Simulation summary

When tetragonal VFeNi2 in P4/mmm is calculated with PET-OMat-S (machine-learned potential), the G_VRH is 106.8 GPa, the Young's modulus (Voigt–Reuss–Hill average) is 264.1 GPa, the c11 is 235.0 GPa, the c12 is 119.7 GPa, the c13 is 124.0 GPa and the c33 is 306.5 GPa.
When orthorhombic Hf4PdCu in Cmmm is calculated with MACE-MPA-0 (machine-learned potential), the volume is 19 Å3/atom.